TiV3S8 (space group Immm, orthorhombic); DFT (r2SCAN); average distance between V and its 6 nearest neighbours 2.334 Å
NbV3Mo2Si4 (space group Amm2, orthorhombic); DFT (r2SCAN); average distance between V and its 6 nearest neighbours 2.515 Å